Computed values

Compound; Space group; Theory; Heat of formation [eV per atom]
cubic ZnPt(CN)6; Fm-3m; r2SCAN meta-GGA; 0.29